formula & space group & case & method & DOS within ~0.4 eV of E_F [states/eV per atom] \\
\hline
Hf₂In₄Ga & P4/mbm, tetragonal & neutral In on the Hf site (InHf), 28-site supercell & r2SCAN & 0.449 \\
VCo₃ & Pm3̄m, cubic & substitutional Cd on the Co site (Cd_Co), 1 of 24 replaced & PBEsol & 0.988 \\